Calculated properties

DFT (r2SCAN) run on Ni diffusion in bulk hcp Ru (remark: this method missed its lab check) finished: migration barrier of the pair of substitutional Ni and a vacancy on Ru sites = 2.08 eV